Crystal  Space group  Method  Result
monoclinic Zr₄ZnIn  C2/m, No. 12  DFT-r2SCAN  closest Zr–Zn contact distance 2.95 angstrom; closest Zr–In contact distance 3.04 angstrom
NaAuC2  P4/mmm  DFT-r2SCAN  elastic shear modulus 25.3 GPa; Young modulus 65.3 GPa; Poisson ratio 0.29; density ρ 5.60 g cm⁻³; bulk modulus B 28.0 GPa; universal anisotropy index A^U 39
ScHf3Ru4  Pmmm  DFT-r2SCAN  R(450 nm) 44 %; R(550 nm) 49 %; R(633 nm) 54 %; R(650 nm) 54 %
tetragonal HfZrCuZn  P4mm, No. 99  DFT-r2SCAN  DOS at EF 0.71 per eV per atom